First-principles data

compound  symmetry  functional  formation energy [eV/atom]
Tl2CeP2S7  P2_1/c, No. 14  r2SCAN+rVV10  -0.9